Task: estimate the r²SCAN result for an O atom (bonded to 3 In and 1 Zn; 2.99 Å from the defect) at an O vacancy holding one H (charge -1; as H on metal; the missing O was bonded to 3 In; nearest metals In at 1.5 Å, In at 2.1 Å, In at 2.4 Å, Zn at 2.4 Å and In at 3.6 Å) in a-In-Zn-O (cation ratio In:Zn = 2:1) (remark: such values missed their lab check; a learned potential made the glass; it may ionize in a larger cell; metals trap two of the electrons, and in HSE06 such forms are almost never as stable as charge +1; includes a lasting rearrangement of the glass).
Answer: quadrupole coupling C_Q of ¹⁷O 2.24 MHz and field-gradient asymmetry η 0.24

Task: estimate the RPBE ΔSCF on r²SCAN+rVV10 geometries result for a surface Ru atom (bonded to 9 Ru, and to S of the adsorbate; 1.2 Å below the adsorbate-free surface's top heavy atom) beside intact adsorbed PhSH on Ru(0001) surface with a 1/4 ML p(2×2) oxygen adlayer in hcp hollow sites (adsorbed at an areal density of 0.99/nm²) (remark: its lab check passed, but had no case like this; at best metastable, as a reacted form is lower).
Answer: core-level Ru 3d5/2 binding energy (from the Fermi level, calibrated to one measured line) 279.67 eV and core-level Ru 3d5/2 binding-energy shift (relative to the substrate's own line) -0.33 eV

Q: What does CCSD(T)//ωB97X-D3(BJ) give for the gas-phase dissociative electron attachment e⁻ + CHFClBr → CFClBr + H⁻ (remark: not checked against measurements)?
A: The thermochemical threshold energy at 0 K is 3.41 eV.

Q: What does transition-state theory on r²SCAN+rVV10 give for the reaction MoO2Cl2 → MoO2Cl2* (between the inhibitors) at a full inhibitor layer of benzotriazole (bound by benzotriazole → C6H4N3* + ½ H2; 5.0 per nm²), less one molecule per cell, on TiN (100), bare (at a gas pressure of 10 Pa, in a 1.78 nm² simulation cell) (remark: not checked against measurements; from a constrained structure, not a true saddle; the top may be a constrained point on the way into the layer; with estimated vibrations)?
A: The log10 of the reverse rate constant in s⁻¹ (400 °C) is -6.9 and the log10 of the reaction probability per collision (400 °C) is -10.7.

Task: estimate the scalar-relativistic r²SCAN result for an isolated system of one neutral carbon atom and one neutral calcium atom (pair energy minus the sum of the isolated-atom energies, lowest state found) (remark: not checked against measurements).
Answer: interaction energy (0.8 Å apart) 66.11 eV, interaction energy (0.9 Å apart) 37.67 eV, interaction energy (1 Å apart) 21.71 eV, interaction energy (1.1 Å apart) 12.74 eV, interaction energy (1.2 Å apart) 7.553 eV and interaction energy (1.3 Å apart) 4.386 eV

Q: What does r²SCAN+rVV10 give for As(NMe2)3 adsorbed on α-cristobalite SiO2(101) with 4.9 single silanols per nm² (undissociated, 0.61 molecules/nm²)?
A: The net Bader charge on the adsorbate is 0.12 e and the vacuum level shift on adsorption is -0.49 eV.

Task: estimate the rev-vdW-DF2 result for N in place of one Si atom 0.6 Å below the Si-terminated hexagonal MoSi2(10-11) surface (optimized geometry has N off its nominal site) (remark: metastable, as a structure with a displaced host atom lies over 1 eV lower).
Answer: height of N above the clean surface's top atoms -0.33 Å, displacement of N from the lattice site 1.48 Å, distance from N to the nearest Mo 1.81 Å, Bader charge of N -0.93 e and largest displacement of a host atom 1.04 Å

Q: What does RPBE-D3//r²SCAN+rVV10 give for SiH₂I₂ precursor or reactant on an unpassivated α-Al₂O₃(0001) surface (coverage 0.73 per nm², reacted: split into SiH (on O), H (on Al) and 2 × I (on Al), 1 Si-H and 2 I-Si bonds opened) (remark: not checked against measurements; other products may be lower)?
A: The reactive adsorption energy from the gas (negative if exothermic) is -5.10 eV.

Task: estimate the r²SCAN result for an O atom (bonded to 1 In, 1 Ga and 1 Zn; 3.74 Å from the defect) at an O vacancy (charge +2; the missing O was bonded to 1 Ga and 2 Zn; nearest metals Zn at 2.0 Å, Ga at 2.1 Å, Zn at 2.3 Å, In at 3.5 Å and Ga at 3.6 Å) in amorphous In-Ga-Zn oxide (In:Ga:Zn = 4:2:3) (remark: such values missed their lab check; a learned potential made the glass; the sign means little, as η is near 1).
Answer: quadrupole coupling C_Q of ¹⁷O 4.86 MHz and field-gradient asymmetry η 0.92

Task: estimate the harmonic transition-state theory on RPBE//rev-vdW-DF2 result for the reaction TiCl4* + SiH3* → TiCl3* + SiH3Cl* on Si-terminated C49-TiSi2(021) (axes a < c < b) (remark: a lower minimum lies just before the saddle; DFT didn't follow the whole path).
Answer: log10 of the forward rate constant in s⁻¹ (200 °C, per site at unit coverages) -2.5, log10 of the forward rate constant in s⁻¹ (300 °C, per site at unit coverages) 0.0 and log10 of the forward rate constant in s⁻¹ (400 °C, per site at unit coverages) 1.8

Q: What does r²SCAN+rVV10 give for the etch step (*Si)2(*SiCl)SiCl + HCl(g) → (*Si)2SiCl2 + *SiHCl (HCl breaking the Si-Si dimer bond; doped with P; P in place of a subsurface Si, two bonds from the site) on chlorine-passivated Si(100)-2×1 surface with one chlorine atom on each dimer atom (periodic slab with a lateral area of 1.18 nm²) (remark: a state is metallic, and so sensitive to the k-mesh)?
A: The Si-Cl distance at the transition state (a bond that the reaction forms) is 3.09 Å, the Si-H distance at the transition state (a bond that the reaction forms) is 1.74 Å, the Cl-H distance at the transition state (a bond that the reaction breaks) is 1.81 Å, the Si-Si distance at the transition state (a bond that the reaction breaks) is 2.93 Å and the lower bound on the transition state's imaginary frequency is 695 cm-1.

Q: What does ωB97M-V//ωB97X-D3(BJ) give for the AlCl⁺ + F dissociation pathway of isolated AlFCl⁺ (remark: not checked against measurements)?
A: The dissociation energy at 0 K is 5.61 eV.

Q: What does r²SCAN+rVV10 give for wurtzite AlN with 16.7% Zn and 16.7% Zr on the cation sublattice (fully relaxed, single Al₃₂Zn₈Zr₈N₄₈ SQS)?
A: The longitudinal sound speed along c at open circuit is 8.42 km/s.

Task: estimate the HSE06 result for V_O with NH added, near the amorphous SiO₂/amorphous InGaZnO₄ interface (5.6 Å deep in a-SiO₂, measured from interface 1) (remark: one site in one model).
Answer: net spin moment (charge state 0) 0.00 μB

Q: What does r²SCAN+rVV10 give for one H2 molecule in TiO₂ with an amorphous structure (bottleneck of one cell, ring = 5 Ti + 5 O, d(bottleneck center–nearest atom) = 1.11 Å in the unperturbed host, guest–host d_min = 1.98 Å for H···O) (remark: a learned potential made the glass; for the intact gas, which may also react with the glass)?
A: The length of the hop over the barrier is 3.2 Å, the largest net move of an atom of the glass in the hop over the barrier is 0.5 Å, the barrier of that single hop from its shallower side (at coarser settings) is 0.61 eV and the barrier of that single hop from its deeper side (at coarser settings) is 0.62 eV.

Task: estimate the PBE0-D3(BJ)//ωB97X-D3(BJ) result for gaseous IrF(NH2)⁻ (triplet, anion of: amidofluoroiridium) (remark: the singlet is spin-contaminated, so the true gap may differ much).
Answer: electronic energy of the singlet relative to the triplet 0.16 eV

Q: What does ωB97M-V//ωB97X-D3(BJ) give for the gas-phase dissociation Rh(allyl)3⁺ → Rh(allyl)2⁺ + allyl (remark: not checked against measurements)?
A: The dissociation energy at 0 K is 1.31 eV.

Q: What does LC-ωPBE-D3(BJ)/SMD//B3LYP-D4 give for the aqueous reaction H2O2 + H14OSi9 (SMILES O[Si]12[SiH2][SiH]3[SiH2][SiH]([SiH2][SiH]1[SiH2]3)[SiH2]2) → H2O + H14O2Si9 (SMILES O[Si]12O[SiH2][SiH]3[SiH2][SiH]([SiH2][SiH]1[SiH2]3)[SiH2]2) (undissociated species, c = 1 mol/L, pure H2O as implicit solvent only) (remark: checked against only a few measurements)?
A: The Gibbs energy of reaction at 25 °C is -498.8 kJ/mol.

Task: estimate the LDA on r²SCAN+rVV10 geometries result for polar orthorhombic Pca2₁ Hf₀.₅Zr₀.₅O₂ with Al on an Hf site paired with a vacant O site at the 180° domain wall on (100) (tetragonal distortion pattern reversed, polar layers aligned, cation layers alternating along c, charge state +1, defect pair at (0, 0, 0) and (0.25, -0.25, -0.25) in the nonpolar parent cell, 3-fold coordinated O site, wall area 51 Å² per pair) (remark: not checked against measurements; the defect partly reverses its neighbours; the defect changes its form as the wall passes; a layer can be half reversed, so the wall's places are only nominal; the wall slides freely from some places; the wall is held partway through a step, so it depends on the defects' spacing; uncorrected for its images' field, which can attract the wall).
Answer: binding energy to the wall (positive if they attract) 1.069 eV

Q: What does rev-vdW-DF2 give for Cr_i (intralayer) in free-standing monolayer 2H-MoSe₂?
A: The most stable charge with Fermi level in mid gap is 0.00 e.

Q: What does LDA give for polar orthorhombic (Pca21) HfO2 with La on 6.25% of the cation sites and Ta on 6.25% of the cation sites (stress-free, one quasi-random Hf28La2Ta2O64 cell, uniform polarization reversal with the polar and spacer layers swapping roles) (remark: not checked against measurements)?
A: The energy of the reversed state relative to the start, with the dopants left in place is -2.9 meV per formula unit and the spontaneous polarization (half the charge switched along c) is 55.0 μC/cm².

Task: estimate the transition-state theory on ωB97M(2)//PBE0-D3(BJ) result for the gas-phase reaction Ge(NEtMe)4 + HF → GeF(NEtMe)3 + HNEtMe (remark: not checked against measurements; the reactants first form a complex; the barrier from the reactants' complex may be much higher).
Answer: log10 of the rate per molecule in s⁻¹ under 100 Pa of the co-reactant (200 °C) 2.6, log10 of the rate per molecule in s⁻¹ under 100 Pa of the co-reactant (300 °C) 2.6 and log10 of the rate per molecule in s⁻¹ under 100 Pa of the co-reactant (400 °C) 2.6

Task: estimate the LAK on r²SCAN geometries result for a Zn atom (bonded to 4 O; 2.94 Å from the defect) at interstitial H (charge -1; as a hydroxyl; nearest metals Ga at 2.4 Å, Zn at 2.4 Å, Ga at 2.7 Å, Ga at 2.9 Å and Ga at 2.9 Å) in amorphous Ga-Zn oxide (Ga:Zn = 2:1) (remark: such values missed their lab check; a learned potential made the glass; metals trap two of the electrons, and in HSE06 such forms are almost never as stable as charge +1; includes a lasting rearrangement of the glass).
Answer: quadrupole coupling C_Q of ⁶⁷Zn 33.9 MHz

Q: What does r²SCAN+rVV10//rev-vdW-DF2 give for the reaction Al(C2H5)3* → Al(C2H5)2* + C2H5* on Al-terminated RuAl(100) precovered with 4.7 C2H5 per nm² (simulation cell of 1.07 nm² in the surface plane) (remark: the same calculation in rev-vdW-DF2 missed its lab check on clean surfaces' barriers; the barrier may be too high, as the path starts above the reactants' lowest state; the layer rearranges into a higher form than its reference, and a lower one may exist)?
A: The activation barrier from the adsorbed reactant is 1.61 eV and the energy of the transition state relative to the gas-phase reactant is 0.87 eV.

Q: What does r²SCAN with semicore states give for an O atom (bonded to 3 Ga at 1.81 to 1.90 Å) in amorphous oxide with a metal composition of In:Ga:Zn = 1:4:1 (non-defective cell, melt-quench realization 2) (remark: such values missed their lab check; a learned potential made the glass)?
A: The quadrupole coupling C_Q of ¹⁷O is 5.49 MHz.

Q: What does ωB97M-V//ωB97X-D3(BJ) give for O atom loss from gaseous VOBr₃ to form VBr₃ (remark: not checked against measurements; unsure, as CCSD(T) disagrees; the double hybrid and the other functionals disagree)?
A: The bond dissociation energy at 0 K is 5.09 eV.

Q: What does LAK on r²SCAN geometries give for an O atom (bonded to 1 In and 2 Ga; 3.42 Å from the defect) at interstitial H (charge +1; as a hydroxyl; nearest metals Ga at 2.5 Å, In at 2.6 Å, In at 2.8 Å, Zn at 2.8 Å and Ga at 2.8 Å) in glassy InGaZnO₄ (remark: such values missed their lab check; a learned potential made the glass; the sign means little, as η is near 1)?
A: The quadrupole coupling C_Q of ¹⁷O is -3.57 MHz.

Q: What does r²SCAN give for polar Pca2₁ Hf₀.₅Zr₀.₅O₂ containing Ca on 3.12% of cation sites together with compensating O-site vacancies on 1.56% of O sites ((111) film, +3% biaxial strain, Zr₁₆Hf₁₅CaO₆₃ SQS cell, single domain, axis 1 = long axis, axis 3 ∥ P (fluorite reference)) (remark: not checked against measurements)?
A: The elastic constant C44 is 68 GPa, the elastic constant C55 is 25 GPa and the elastic constant C66 is 74 GPa.

Q: What does DLPNO-CCSD(T)/CBS//B3LYP-D4 plus ωB97M-V/SMD solvation give for the aqueous cleavage of the B-N bond of B(OH)2-NHBH2 (a cluster model of boron nitride) by water (microsolvated by 3 additional waters, in pure water, associative channel) (remark: this method missed its lab check; a lower path may exist)?
A: The Gibbs energy barrier at 25 °C (largest rise from the reactants or any minimum reached first) is 113.5 kJ/mol and the log10 of the Eyring rate per bond in s⁻¹ (25 °C, in pure water) is -7.1.

Task: estimate the ωB97X-D3(BJ) result for the transition state of the gas-phase reaction Ru(C2H5)Cp(CO)2 + SiH(OSiH3)3 → Ru(Si(OSiH3)3)Cp(CO)2 + C2H6 (singlet path; second reactant: a molecular model of a hydride; surface modeled: silica).
Answer: magnitude of the imaginary frequency 715 cm-1, Ru-H distance (additional bond between the two reactants) 1.59 Å, Ru-H Mayer bond order (additional bond between the two reactants) 0.57 and total Hirshfeld charge on the first reactant's atoms 0.17 e

Q: What does rev-vdW-DF2 on r²SCAN+rVV10 geometries give for single Au adatom on a free-standing pristine GaS monolayer (remark: not checked against measurements; a trap on the path costs more to leave)?
A: The barrier to pass through the sheet from where it lands is 1.13 eV.

Q: What does rev-vdW-DF2//r²SCAN+rVV10 give for the reaction Sn (adatom) + Al (top layer) → Sn (top layer) + Al (adatom) (an adatom's exchange into the top layer) on AlAs(110) clean surface (1.36 nm² slab cell) (remark: not checked against measurements; a structure isn't fully relaxed)?
A: The activation barrier is 1.43 eV and the reverse barrier is 0.88 eV.